Cu3Au-type La3In, (100)-oriented surface / r²SCAN / surface formation energy 0.8 J m-2
tetragonal Ti4NbIn3 (I4/mmm, tetragonal), (100)-oriented surface / r²SCAN / surface formation energy 1.7 J m-2